crystal	space group	system	functional	remark	result
SiGe7	P3m1	uniaxial strain ∥ [0001]: -4.5%	GFN1-xTB (tight binding)	-	atomic volume 23.5 Å³/atom
Ti2Si3C5	P3m1	uniaxial strain ∥ [1-100]: +2.4%	GGA-PBE	-	calculated band gap E_g 1.00 eV
PbSnS2	Pmm2	-	GGA-PBEsol	-	atomic volume 24.9 Å³/atom
CSi3	R3m	-	GGA-PBE	-	lowest zone-centre optic mode frequency (negative when imaginary) 149.2 cm^-1
Hf3CN2	P6322	+0.8% (0001) biaxial strain	r²SCAN	-	(0001) out-of-plane strain -0.245 %
Al4Se3Te3	P2/m	-	LDA	-	formation enthalpy -0.58 eV atom⁻¹
HfPd5	F-43m	-	r²SCAN	-	average DOS within approximately ±0.2 eV of the Fermi level 0.669 states/eV per atom
PbSnSTe	C2/m	uniaxially strained by +1% along [010], zero transverse strain	GGA-PBE	-	calculated direct gap E_g,dir 0.189 eV
Ga3Al3N5As	Cm	+1% (001) biaxial strain	GGA-PBE	-	average DOS within approximately ±0.4 eV of the Fermi level 0.045 states/eV per atom; energy relative to the unstrained structure 2.135 meV per atom; average in-plane stress (tensile positive) 2.697 GPa
Ga2LuAlO6	R3	-	HSE06@PBE	-	calculated band gap E_g 5.09 eV
NiAs-type AlP	P63/mmc	2 GPa, relaxed from the NiAs prototype	GFN1-xTB (tight binding)	-	enthalpy difference with respect to the P63/mmc structure -261.6 meV per atom
GaAlN2	Cm	Cm configuration, 44% heteroatomic pairs	HSE	doubtful: it includes the strain energy of another functional's geometry	total energy with respect to the Cm configuration with 56% unlike-atom pairs 1.430 meV per atom
CsH2SbO4	P21	-	GGA-PBE	-	atomic volume 18.6 Å³/atom
CoZnO2	P3m1	+1.5% equibiaxial strain in (0001), other strain components zero	rigid-ion Morse (force field)	not the ground state	energy relative to the unstrained structure 4.963 meV per atom; average in-plane stress (tensile positive) 4.339 GPa
FeCoB2	Pmn21	-0.5% biaxial strain in the (010) plane	GGA-PBE	-	unit-cell edge length a 2.976 Å; unit-cell parameter b 5.349 Å; c-axis length 3.939 Å; density ρ 7.225 g/cc; avg. NN distance r_NN 1.955 Å; distance from iron to the closest atom in its first coordination shell 2.123 Å
WMoS4	P-6m2	-2% (0001) biaxial strain	PBE+D3(BJ)	-	atomic volume 16.8 Å³/atom